DFT results

An atomically thin sheet of GeBiSbSe<sub>4</sub> (space group R3m) (1 layer) was studied in rev-vdW-DF2 (remark: doubtful), where its cleaving energy equals 0.39 J/m2.